According to r²SCAN on r²SCAN+rVV10 geometries, rhenium-doped 2H-WSe2 (P63/mmc) at a doping level of 6.7×10²⁰ atoms/cm³ (4.17% W-site substitution) (bulk layered crystal, periodic array of neutral dopants, at the undoped r2SCAN+rVV10 lattice, site symmetry mm2, no spin-orbit coupling) (remark: not checked against measurements; another form is close in energy, and other methods may prefer it; one dopant per cell can't show mixed charge states) has a number of free carriers each dopant contributes to the host bands of 0.00.
According to TASK on r²SCAN geometries, the P63mc phase of ZnO incorporating 1.2×10²¹ Ca atoms per cm³ in place of 2.78% of its Zn atoms (non-SOC calculation, ordered array of neutral impurities, host at its undoped r2SCAN lattice constants) (remark: not checked against measurements) has a number of free carriers each dopant contributes to the host bands of 0.00.
According to HSE06 on r²SCAN geometries, heavily Al-doped 4H-SiC (P6_3mc) with 2.08% substitution on the C sublattice (1.0×10²¹ cm⁻³) (neutral impurity under periodic boundary conditions, hexagonal-layer site surrounded by 4 Si, site-symmetry group 3m, cell held at the undoped r2SCAN lattice, without spin-orbit coupling) (remark: not checked against measurements; another form is close in energy, and other methods may prefer it; one dopant per cell can't show mixed charge states) has a number of free carriers each dopant contributes to the host bands of 0.00.
According to TASK on r²SCAN geometries, 0.781 at.% Sn-substituted Ge (Fd-3m, impurity density 3.4×10²⁰ cm⁻³) (neutral dopants in a periodic supercell, undoped r2SCAN lattice parameters, without SOC, CBM taken at L) (remark: not checked against measurements) has a number of free carriers each dopant contributes to the host bands of 0.00.
According to LAK on r²SCAN geometries, F-43m InAs with [Sc_In] = 1.1×10²¹ cm⁻³ (6.25% of In sites) (periodic impurity array (q = 0), undoped r2SCAN+rVV10 latt. params., w/o SOC) (remark: not checked against measurements) has a number of free carriers each dopant contributes to the host bands of 0.00.
According to TASK on r²SCAN geometries, β-Ga2O3 (C2/m) with substitutional Mo_Ga at a concentration of 1.6×10²¹ cm⁻³ (4.17% of Ga sites) (periodic supercell, dopant charge state q = 0, site next to 6 O, undoped r2SCAN cell parameters, SOC not included) (remark: not checked against measurements; one dopant per cell can't show mixed charge states) has a number of free carriers each dopant contributes to the host bands of 0.00.
At the LAK on r²SCAN geometries level, crystalline Si3Ge (P-4m2) with 7.5×10²⁰ cm⁻³ of N impurities at 6.25% Ge-site occupancy (ordered alloy, periodic array of neutral dopants, at the undoped r2SCAN lattice, site symmetry m, no spin-orbit coupling) (remark: not checked against measurements; another form is close in energy, and other methods may prefer it; one dopant per cell can't show mixed charge states) shows a number of free carriers each dopant contributes to the host bands of 0.00.
According to DFT-r2SCAN, 0.781 at.% Si-substituted Ge (Fd-3m, impurity density 3.4×10²⁰ cm⁻³) (neutral dopants in a periodic supercell, undoped r2SCAN lattice parameters, without SOC, CBM taken at L) (remark: not checked against measurements) has a number of free carriers each dopant contributes to the host bands of 0.00.
At the LAK on r²SCAN geometries level, InGaZnO4 in the R3m structure with 25% Y occupancy of the Ga positions (dopant density 3.1×10²¹ cm⁻³) (crystalline, Ga and Zn in distinct layers, ordered neutral dopants, lattice constants fixed at pristine r2SCAN values, SOC neglected) (remark: not checked against measurements) shows a number of free carriers each dopant contributes to the host bands of 0.00.
According to LAK on r²SCAN geometries, 3C-SiC (F-43m) with Ge on 0.926% of the Si sites (4.5×10²⁰ cm⁻³) (periodic array of neutral dopants, at the undoped r2SCAN lattice, no spin-orbit coupling) (remark: not checked against measurements) has a number of free carriers each dopant contributes to the host bands of 0.00.
At the HSE06 on r²SCAN geometries level, c-Ge (Fd-3m) containing 1.4×10²¹ Sn atoms per cm³ on lattice sites (3.12 at.%) (neutral dopants in a periodic supercell, undoped r2SCAN lattice parameters, without SOC, CBM taken at L) (remark: not checked against measurements) shows a number of free carriers each dopant contributes to the host bands of 0.00 and a theoretical HOMO–LUMO gap of the doped supercell over the sampled k-points of 0.686 eV.
According to HSE06 on r²SCAN geometries, zinc-blende SiC (3C, F-43m) with 3.12% Ge substitution on the C sublattice (1.5×10²¹ dopants/cm³) (non-SOC calculation, ordered array of neutral impurities, host at its undoped r2SCAN lattice constants) (remark: not checked against measurements) has a number of free carriers each dopant contributes to the host bands of 0.00, a theoretical intrinsic band gap of the host material of 2.223 eV and a theoretical HOMO–LUMO gap of the doped supercell over the sampled k-points of 1.487 eV.
At the DFT-r2SCAN level, SnO2 (P42/mnm) with Zr on 6.25% of the Sn sites (1.7×10²¹ cm⁻³) (periodic array of neutral dopants, at the undoped r2SCAN lattice, no spin-orbit coupling) (remark: not checked against measurements) shows a number of free carriers each dopant contributes to the host bands of 0.00.
According to DFT-r2SCAN, In2O3 (Ia-3) with Lu on 3.12% of the In sites (9.5×10²⁰ cm⁻³) (periodic array of neutral dopants, site beside 6 O, at the undoped r2SCAN lattice, site symmetry 2, no spin-orbit coupling) (remark: not checked against measurements; another form is close in energy, and other methods may prefer it) has a number of free carriers each dopant contributes to the host bands of 0.00.
At the DFT-r2SCAN level, β-Ga2O3 (C2/m) with substitutional Al_Ga at a concentration of 1.6×10²¹ cm⁻³ (4.17% of Ga sites) (periodic supercell, dopant charge state q = 0, site next to 6 O, undoped r2SCAN cell parameters, site point group m, SOC not included) (remark: not checked against measurements; another form is close in energy, and other methods may prefer it) shows a number of free carriers each dopant contributes to the host bands of 0.00.
At the TASK on r²SCAN geometries level, 1.56 at.% C-substituted Si (Fd-3m, impurity density 7.7×10²⁰ cm⁻³) (non-SOC calculation, ordered array of neutral impurities, host at its undoped r2SCAN lattice constants) (remark: not checked against measurements) shows a number of free carriers each dopant contributes to the host bands of 0.00.
At the LAK on r²SCAN geometries level, GaAs (F-43m) with Al on 6.25% of the Ga sites (1.4×10²¹ cm⁻³) (periodic array of neutral dopants, at the undoped r2SCAN lattice, no spin-orbit coupling) (remark: not checked against measurements) shows a number of free carriers each dopant contributes to the host bands of 0.00.
According to DFT-r2SCAN, c-Si (Fd-3m) containing 1.5×10²¹ Pb atoms per cm³ on lattice sites (3.12 at.%) (non-SOC calculation, ordered array of neutral impurities, host at its undoped r2SCAN lattice constants) (remark: not checked against measurements) has a number of free carriers each dopant contributes to the host bands of 0.00.
According to HSE06 on r²SCAN geometries, heavily Te-doped 4H-SiC (P6_3mc) with 2.78% substitution on the Si sublattice (1.3×10²¹ cm⁻³) (r2SCAN cell dimensions of the dopant-free crystal, periodic neutral dopants, k site 4-fold coordinated by C, local point group m, spin-orbit effects excluded) (remark: not checked against measurements; another form is close in energy, and other methods may prefer it; one dopant per cell can't show mixed charge states) has a number of free carriers each dopant contributes to the host bands of 0.00.
At the LAK on r²SCAN geometries level, SnO2 (P42/mnm) with Ti on 2.08% of the Sn sites (5.7×10²⁰ cm⁻³) (periodic array of neutral dopants, at the undoped r2SCAN lattice, no spin-orbit coupling) (remark: not checked against measurements) shows a number of free carriers each dopant contributes to the host bands of 0.00.
At the HSE06 on r²SCAN geometries level, SnO2 (P42/mnm) doped on the Sn site at an atomic ratio Si/(Si + Sn) = 3.12% (8.6×10²⁰ cm⁻³) (non-SOC calculation, ordered array of neutral impurities, host at its undoped r2SCAN lattice constants) (remark: not checked against measurements) shows a number of free carriers each dopant contributes to the host bands of 0.00, a theoretical intrinsic band gap of the host material of 2.827 eV and a theoretical HOMO–LUMO gap of the doped supercell over the sampled k-points of 2.662 eV.
According to DFT-r2SCAN, heavily Sn-doped 4H-SiC (P6_3mc) with 2.08% substitution on the C sublattice (1.0×10²¹ cm⁻³) (neutral impurity under periodic boundary conditions, hexagonal-layer site surrounded by 4 Si, site-symmetry group 3m, cell held at the undoped r2SCAN lattice, without spin-orbit coupling) (remark: not checked against measurements; another form is close in energy, and other methods may prefer it) has a number of free carriers each dopant contributes to the host bands of 0.00.
At the LAK on r²SCAN geometries level, β-Ga2O3 (C2/m) with substitutional Sb_Ga at a concentration of 3.2×10²¹ cm⁻³ (8.33% of Ga sites) (periodic supercell, dopant charge state q = 0, site next to 6 O, undoped r2SCAN cell parameters, site point group m, SOC not included) (remark: not checked against measurements; one dopant per cell can't show mixed charge states) shows a number of free carriers each dopant contributes to the host bands of 0.00.
According to TASK on r²SCAN geometries, 4H-SiC (P63mc) with Ge on 2.78% of the Si sites (1.3×10²¹ cm⁻³) (periodic array of neutral dopants, site beside 4 C (hexagonal), at the undoped r2SCAN lattice, site symmetry 3m, no spin-orbit coupling) (remark: not checked against measurements; another form is close in energy, and other methods may prefer it) has a number of free carriers each dopant contributes to the host bands of 0.00.
According to TASK on r²SCAN geometries, ZnO (P63mc) with Cd on 6.25% of the Zn sites (2.6×10²¹ cm⁻³) (periodic array of neutral dopants, at the undoped r2SCAN lattice, no spin-orbit coupling) (remark: not checked against measurements) has a number of free carriers each dopant contributes to the host bands of 0.00.
According to LAK on r²SCAN geometries, heavily doped GaAs (F-43m) with 1.56% substitution of As by N ([N] = 3.4×10²⁰ cm⁻³) (non-SOC calculation, ordered array of neutral impurities, host at its undoped r2SCAN lattice constants) (remark: not checked against measurements) has a number of free carriers each dopant contributes to the host bands of 0.00.
According to HSE06 on r²SCAN geometries, bulk SnO2 (P42/mnm) in which Mo substitutes for 4.17 mol% of the Sn (dopant density 1.1×10²¹ cm⁻³) (non-SOC calculation, ordered array of neutral impurities, host at its undoped r2SCAN lattice constants) (remark: not checked against measurements; one dopant per cell can't show mixed charge states) has a number of free carriers each dopant contributes to the host bands of 0.00.
At the DFT-r2SCAN level, SnO2 (P42/mnm) with Hf on 6.25% of the Sn sites (1.7×10²¹ cm⁻³) (periodic array of neutral dopants, at the undoped r2SCAN lattice, no spin-orbit coupling) (remark: not checked against measurements) shows a number of free carriers each dopant contributes to the host bands of 0.00.
At the HSE06 on r²SCAN geometries level, bulk SnO2 (P42/mnm) in which Ti substitutes for 4.17 mol% of the Sn (dopant density 1.1×10²¹ cm⁻³) (non-SOC calculation, ordered array of neutral impurities, host at its undoped r2SCAN lattice constants) (remark: not checked against measurements) shows a number of free carriers each dopant contributes to the host bands of 0.00, a theoretical intrinsic band gap of the host material of 2.828 eV and a theoretical HOMO–LUMO gap of the doped supercell over the sampled k-points of 2.929 eV.
According to DFT-r2SCAN, heavily doped SiGe (F-43m) with 3.7% substitution of Si by C ([C] = 8.7×10²⁰ cm⁻³) (non-SOC calculation, ordered alloy host at its undoped r2SCAN lattice constants, periodic neutral impurity array) (remark: not checked against measurements) has a number of free carriers each dopant contributes to the host bands of 0.00.
At the DFT-r2SCAN level, bulk SnO2 (P42/mnm) in which Ti substitutes for 6.25 mol% of the Sn (dopant density 1.7×10²¹ cm⁻³) (non-SOC calculation, ordered array of neutral impurities, host at its undoped r2SCAN lattice constants) (remark: not checked against measurements) shows a number of free carriers each dopant contributes to the host bands of 0.00.
At the TASK on r²SCAN geometries level, 1.56 at.% Sn-substituted Ge (Fd-3m, impurity density 6.8×10²⁰ cm⁻³) (neutral dopants in a periodic supercell, undoped r2SCAN lattice parameters, without SOC, CBM taken at L) (remark: not checked against measurements) shows a number of free carriers each dopant contributes to the host bands of 0.00.